DFT results

Within r2SCAN+rVV10, cubic CdSe(110) on 3R-CuCrO₂(11̄02), fit 2 is found to have a work of separation of 0.884 J/m², a shortest distance across of 2.43 Å and an interface dipole of 0.461 eV.

Ni(001) deposited on CaWO₄(001) was studied in r2SCAN+rVV10 with HSE06 band edges, where its electron barrier equals 1.42 eV.

Within r2SCAN+rVV10 with HSE06 band edges, Fm-3m Li2S(110) on P-4m2 AlInP2(112) [zincblende (110)] is found to have a valence offset (film less substrate) of -1.61 eV and a conduction offset (film less substrate) of 0.530 eV.

Within HSE06 + spin-orbit coupling, the junction between InGaP (In content 18.75%) and ZnSSe (Se content 75%) on a (110) In₀.₂₅Ga₀.₇₅P substrate is found to have a hole barrier from the first layer into the second of 0.549 eV, a calculated first layer's gap of 2.20 eV and a calculated second layer's gap of 2.52 eV.

Within r2SCAN+rVV10, tetragonal Nb₅Si₃(110) on cubic LiI(110) is found to have a shortest distance across of 2.86 Å and an interface dipole of 1.24 eV.

Within r2SCAN+rVV10 with HSE06 band edges, the orthorhombic Sr₃GeO(010)/tetragonal ZnP₂(001) interface is found to have a valence offset (film less substrate) of 1.04 eV and a conduction offset (film less substrate) of -0.428 eV.

Within r2SCAN+rVV10 with HSE06 band edges, the cubic LiCl(100)/monoclinic AlGa₃N₄(010) [wurtzite (11-20)] interface is found to have a valence offset (film less substrate) of -1.66 eV and a conduction offset (film less substrate) of 2.51 eV.

the trigonal AlPO₄(0001)/rhombohedral Fe₂O₃(0001) interface was studied in r2SCAN+rVV10 with HSE06 band edges, where its valence offset (film less substrate) equals -1.70 eV and its conduction offset (film less substrate) equals 2.70 eV.

Within r2SCAN+rVV10, hexagonal AlW₂Sc₅B₈C₂ [P6̄m2, no. 187] is found to have a net magnetic moment of 0.00 μB/atom.

Tb on a CdZnTe₂(110) substrate was studied in r2SCAN with HSE06 band edges (remark: this method failed a lab check: a barrier's change between two contacts on one III–V crystal; this method failed a lab check: a barrier's change between two nitrides or other such compounds on Si or Ge; 4f levels left out), where its electron barrier equals 0.129 eV and its hole barrier equals 1.35 eV.

Within r2SCAN+rVV10, face-centered cubic Au(110) on cubic GaAs(110) (remark: this method failed a lab check: work of separation) is found to have a work of separation of 1.32 J/m².

CuAl2SiBS7 [P31] was studied in r2SCAN meta-GGA, where its density equals 2.50 g/cm³, its energy above competing phases equals 134 meV/atom and its cohesive energy equals 4.30 eV/atom.

tetragonal LaOCl(001) on orthorhombic MgB₇(010) was studied in r2SCAN+rVV10, where its work of separation equals 0.403 J/m², its shortest distance across equals 2.42 Å and its interface dipole equals -0.0411 eV.

Within r2SCAN+rVV10 with HSE06 band edges, hexagonal AlN(101̄0) contacted by B2 HoHg(111), fit 2 (remark: this method failed a lab check: a barrier's change between two metals on one substrate; 4f levels left out) is found to have an electron barrier of 2.48 eV and a hole barrier of 3.16 eV.

the cubic ZnTe(111)B/trigonal SrMg₂Bi₂(0001) interface, fit 2 was studied in r2SCAN+rVV10 with HSE06 band edges, where its valence offset (film less substrate) equals -0.802 eV and its conduction offset (film less substrate) equals 0.668 eV.

the tetragonal MgF₂(101)/hexagonal WSe₂(0001) interface was studied in r2SCAN+rVV10 with HSE06 band edges, where its valence offset (film less substrate) equals -5.31 eV and its conduction offset (film less substrate) equals 2.91 eV.

tetragonal CdSrPF [P4/nmm, no. 129] was studied in HSE06 hybrid DFT, where its calculated band gap equals 2.08 eV.

Within r2SCAN with HSE06 band edges, VN on a GaSb(001) substrate (remark: this method failed a lab check: a barrier's change between two contacts on one III–V crystal; this method failed a lab check: a barrier's change between two nitrides or other such compounds on Si or Ge) is found to have an electron barrier of 0.422 eV and a hole barrier of 0.115 eV.

Within dielectric-dependent PBE0, amorphous Ta₀.₇La₀.₃O₂.₂/GaN (remark: a learned potential made the glass) is found to have a calculated insulator gap of 5.73 eV.

Within r2SCAN+rVV10, P63/mmc NiAs(10-10) on P-4m2 InGaP2(100) [zincblende (110)] (remark: this method failed a lab check: work of separation) is found to have a work of separation of 0.888 J/m².

R-3c Ni3C(10-14) on Fm-3m Li3Sb(100), fit 3 was studied in r2SCAN+rVV10 (remark: this method failed a lab check: work of separation), where its work of separation equals 2.15 J/m².

body-centered cubic K(111) on cubic CaF₂(111) was studied in r2SCAN+rVV10, where its shortest distance across equals 2.91 Å and its interface dipole equals 0.602 eV.

Within r2SCAN+rVV10 with HSE06 band edges, cubic SrO(100) contacted by cubic Laves phase HfMo₂(100) (remark: this method failed a lab check: a barrier's change between two metals on one substrate) is found to have an electron barrier of 0.437 eV and a hole barrier of 4.34 eV.

Within HSE06 + spin-orbit coupling, the junction between InGaAs (In content 93.75%) and In₀.₃₁₂₅Al₀.₄₃₇₅Ga₀.₂₅As on a (001) In₀.₆₂₅Al₀.₃₇₅As substrate is found to have an electron barrier from the first layer into the second of 0.618 eV, a hole barrier from the first layer into the second of 0.220 eV, a calculated first layer's gap of 0.341 eV and a calculated second layer's gap of 1.18 eV.

Na on a ZnSe(001) substrate was studied in r2SCAN with HSE06 band edges (remark: this method failed a lab check: a barrier's change between two contacts on one III–V crystal; this method failed a lab check: a barrier's change between two nitrides or other such compounds on Si or Ge), where its electron barrier equals 0.00868 eV and its hole barrier equals 2.28 eV.

V2W2Re [I4/mmm] was studied in r2SCAN meta-GGA, where its bulk modulus equals 289 GPa.

rhombohedral Al₂O₃(011̄2) on rhombohedral CdCN₂(011̄2) was studied in r2SCAN+rVV10, where its work of separation equals 1.04 J/m², its shortest distance across equals 1.98 Å and its interface dipole equals 0.996 eV.

tetragonal AlTi₂N [P4/nmm, no. 129] was studied in r2SCAN meta-GGA, where its volume equals 12.9 Å³/atom.

Within r2SCAN+rVV10, a SnSe₂/CdPSe₃ van der Waals heterostructure is found to have a binding energy of 12.4 meV/Å², a spacing of 3.55 Å and an interface dipole of 0.0404 eV.

Within r2SCAN+rVV10, tetragonal Bi₂O₂Se(112) on cubic BN(110) is found to have a work of separation of 0.368 J/m², a shortest distance across of 2.99 Å and an interface dipole of 0.0180 eV.

Cmcm Y3Ge4(001) on Pnma Sr2Si(001) was studied in r2SCAN+rVV10 (remark: this method failed a lab check: work of separation), where its work of separation equals 1.39 J/m².

Within r2SCAN+rVV10 with HSE06 band edges, I4/mcm Cr5B3(101) on P43212 ZnP2(001) (remark: this method failed a lab check: a barrier's change between two metals on one substrate) is found to have an electron barrier of 0.943 eV and a hole barrier of 1.18 eV.